C-type yttrium sesquioxide, (Ca_Y + H_i) complex, charge -1, spin 1/2, on the Y site with 6 O at a mean 2.28 Å, about C1 symmetry, nucleus: O with 4 Y at 2.24 to 2.34 Å and 1 H at 2.54 Å, 2.54 Å from the atom with the most spin, mean of 2 alike; DD-PBE0 on HSE06 geometries (remark: this charge is never the stable one); isotropic ¹⁷O hyperfine coupling a: -11.5 MHz; axial ¹⁷O hyperfine coupling b (A∥ = a + 2b): -6.73 MHz; quadrupole coupling eQVzz/h of ¹⁷O: -0.83 MHz; net spin on the atom (in its Voronoi cell): 0.037 electrons
monoclinic hafnium(IV) oxide, (In_Hf + In_Hf) complex, charge -1, spin 1/2, about C1 symmetry, nucleus: O with 2 Hf at 2.01 to 2.13 Å and 1 In at 2.11 Å, 2.78 Å from the atom with the most spin; PBEsol on HSE06 geometries (remark: this charge is never the stable one); isotropic ¹⁷O hyperfine coupling a: -7.37 MHz; axial ¹⁷O hyperfine coupling b (A∥ = a + 2b): -12.3 MHz; quadrupole coupling eQVzz/h of ¹⁷O: -1.97 MHz; net spin on the atom (in its Voronoi cell): 0.078 electrons
α-aluminum(III) oxide (R-3c, #167), Ni_Al center, charge -1, spin 1, about C3 symmetry, nucleus: O with 3 Al at 1.81 to 1.92 Å and 1 Ni at 1.98 Å, 1.98 Å from the atom with the most spin, mean of 6 alike; DD-PBE0 on HSE06 geometries; isotropic ¹⁷O hyperfine coupling a: -20.0 MHz; axial ¹⁷O hyperfine coupling b (A∥ = a + 2b): -4.69 MHz; quadrupole coupling eQVzz/h of ¹⁷O: 2.30 MHz; net spin on the atom (in its Voronoi cell): 0.040 electrons
monoclinic zirconium(IV) oxide (P21/c, #14), (Sc_Zr + Ta_Zr) complex, charge -1, spin 1/2, about C1 symmetry, nucleus: O with 3 Zr at 2.15 to 2.27 Å and 1 Ta at 2.16 Å, 2.16 Å from the atom with the most spin; r²SCAN on HSE06 geometries (remark: in a test radical the isotropic part was over 25% off the all-electron value); isotropic ¹⁷O hyperfine coupling a: -2.60 MHz; axial ¹⁷O hyperfine coupling b (A∥ = a + 2b): -3.49 MHz
HfZrO4 (Pc), Sc on Hf's site next to Y on Zr's site, polar orthorhombic phase, Hf and Zr in alternate (001) planes, charge -1, spin 1/2, about C1 symmetry, nucleus: O with 2 Hf at 2.04 to 2.24 Å and 1 Zr at 2.18 Å, 2.45 Å from the atom with the most spin; DD-PBE0 on HSE06 geometries (remark: this charge is never the stable one); isotropic ¹⁷O hyperfine coupling a: -25.9 MHz; axial ¹⁷O hyperfine coupling b (A∥ = a + 2b): -28.0 MHz; quadrupole coupling eQVzz/h of ¹⁷O: -2.70 MHz; net spin on the atom (in its Voronoi cell): 0.167 electrons
rock-salt magnesium monoxide, Hg_Mg center, charge -1, spin 1/2, about Oh symmetry, nucleus: O with 6 Mg at 2.10 to 2.11 Å, 3.64 Å from the atom with the most spin, mean of 8 alike; PBEsol on HSE06 geometries; isotropic ¹⁷O hyperfine coupling a: -9.55 MHz; axial ¹⁷O hyperfine coupling b (A∥ = a + 2b): -0.24 MHz; quadrupole coupling eQVzz/h of ¹⁷O: -0.03 MHz; net spin on the atom (in its Voronoi cell): 0.002 electrons
zircon-type hafnium(IV) silicate, V_Si center, charge +2, spin 2, about Cs symmetry, nucleus: O with 1 Si at 1.65 Å and 2 Hf at 2.15 to 2.25 Å, 2.59 Å from the atom with the most spin; DD-PBE0 on HSE06 geometries (remark: a lower, rearranged state exists; the state is in doubt); isotropic ¹⁷O hyperfine coupling a: -7.30 MHz; axial ¹⁷O hyperfine coupling b (A∥ = a + 2b): 4.47 MHz; quadrupole coupling eQVzz/h of ¹⁷O: -2.71 MHz; net spin on the atom (in its Voronoi cell): 0.197 electrons
zircon (ZrSiO4), H_i center, charge 0, spin 1/2, about C1 symmetry, nucleus: O with 1 H at 0.99 Å, 1 Si at 1.69 Å and 2 Zr at 2.32 to 2.46 Å, 2.32 Å from the atom with the most spin; HSE06 (remark: this charge is never the stable one); isotropic ¹⁷O hyperfine coupling a: 5.40 MHz; axial ¹⁷O hyperfine coupling b (A∥ = a + 2b): -0.96 MHz; quadrupole coupling eQVzz/h of ¹⁷O: -5.85 MHz; field-gradient asymmetry η: 0.79; net spin on the atom (in its Voronoi cell): 0.026 electrons; net s spin on the atom (in its PAW sphere): -0.001 electrons
rutile (titanium(IV) oxide), Ir_Ti center, charge +1, spin 1, about D2h symmetry, nucleus: O with 3 Ti at 1.94 to 1.97 Å, 4.08 Å from the atom with the most spin, mean of 8 alike; PBEsol on HSE06 geometries; isotropic ¹⁷O hyperfine coupling a: -0.33 MHz; axial ¹⁷O hyperfine coupling b (A∥ = a + 2b): -0.53 MHz; quadrupole coupling eQVzz/h of ¹⁷O: 1.00 MHz; net spin on the atom (in its Voronoi cell): 0.006 electrons
rutile SnO2 (P42/mnm), Zn on Sn's site next to Zn on Sn's site, charge -3, spin 1/2, about Cs symmetry, nucleus: O with 1 Sn at 2.10 Å and 2 Zn at 2.15 to 2.21 Å, with the most spin; PBEsol on HSE06 geometries (remark: a mean over unlike nuclei or directions; another electronic state than HSE06's); isotropic ¹⁷O hyperfine coupling a: -23.1 MHz; axial ¹⁷O hyperfine coupling b (A∥ = a + 2b): -32.2 MHz; quadrupole coupling eQVzz/h of ¹⁷O: 0.61 MHz; net spin on the atom (in its Voronoi cell): 0.619 electrons
β-Ga2O3 (C2/m), Ca on Ga's site next to a vacancy of Ga, charge -1, spin 1/2, on the Ga site with 4 O at a mean 1.84 Å and the Ga site with 6 O at a mean 2.00 Å, about C1 symmetry, nucleus: O with 3 Ga at 1.83 to 1.95 Å, 2.56 Å from the atom with the most spin; PBEsol on HSE06 geometries; isotropic ¹⁷O hyperfine coupling a: -6.49 MHz; axial ¹⁷O hyperfine coupling b (A∥ = a + 2b): -2.98 MHz; quadrupole coupling eQVzz/h of ¹⁷O: 6.88 MHz; net spin on the atom (in its Voronoi cell): 0.018 electrons
α-quartz silicon(IV) oxide, Hg_Si center, charge -1, spin 1/2, about C2 symmetry, nucleus: O with 1 Si at 1.59 Å and 1 Hg at 1.98 Å, 1.98 Å from the atom with the most spin, mean of 2 alike; PBEsol on HSE06 geometries; isotropic ¹⁷O hyperfine coupling a: -7.86 MHz; axial ¹⁷O hyperfine coupling b (A∥ = a + 2b): -20.0 MHz; quadrupole coupling eQVzz/h of ¹⁷O: -6.22 MHz; net spin on the atom (in its Voronoi cell): 0.122 electrons
wurtzite zinc monoxide, (Ag_Zn + V_Zn) complex, charge -2, spin 1/2, about Cs symmetry, nucleus: O with 3 Zn at 1.89 Å, 3.33 Å from the atom with the most spin, mean of 2 alike; DD-PBE0 on HSE06 geometries; isotropic ¹⁷O hyperfine coupling a: -4.05 MHz; axial ¹⁷O hyperfine coupling b (A∥ = a + 2b): -1.61 MHz; quadrupole coupling eQVzz/h of ¹⁷O: 4.13 MHz; net spin on the atom (in its Voronoi cell): 0.009 electrons
tetragonal SrTiO3 (I4/mcm), Co on Ti's site, charge -1, spin 2, about C1 symmetry, nucleus: O with 1 Co at 1.85 Å, 1 Ti at 2.05 Å and 3 Sr at 2.64 to 2.78 Å, 1.85 Å from the atom with the most spin; r²SCAN on HSE06 geometries (remark: the ground state is unsure; some of the distortion may be the host's own; in a test radical the isotropic part was over 25% off the all-electron value); isotropic ¹⁷O hyperfine coupling a: -22.5 MHz; axial ¹⁷O hyperfine coupling b (A∥ = a + 2b): -1.38 MHz